First-principles data

| compound | symmetry | system | functional | remark | E_vac − E_CBM [eV] |
|---|---|---|---|---|---|
| (0001)-oriented holmium oxyfluoride surface | R-3m, #166 | film thickness 18.8 Å | PBEsol | - | 4.76 |
| Sn2PtS5Se | - | nanosheet | HSE06 | doubtful | 4.47 |
| KZnP | - | thin (11-20)-oriented layer, ≈8 Å thick, K → Na substitution at the outermost K sites | LDA | - | 3.51 |
| InPO4 | I-4 | (100) surface, 7.8 Å film | LDA | - | 5.27 |
| (010)-oriented BaVSn2F8 surface | P-1, #2 | film thickness 16.5 Å | HSE06 | - | 2.20 |
| (101)-oriented digallium pentatelluride surface | I4/m, #87 | film thickness 15.4 Å | rSCAN | - | 4.32 |
| Al2SbBi | I-42d | (110) surface, 17.7 Å film | r2SCAN | - | 3.96 |
| (110)-oriented HgZn2S3 surface | Cmc21, #36 | film thickness 7.6 Å | HSE06 | - | 3.82 |